{"compound": "yttrium vanadate", "space_group": "P2/c", "method": "HSE06", "calculated electronic band gap [eV]": 3.8, "observed": "YVO4 (I41/amd): band gap = 3.5 eV"}
{"compound": "Sc₆O", "space_group": "P3̄1m", "system": "at a pressure of 2 GPa", "method": "HSE06", "calculated electronic band gap [eV]": 0.0}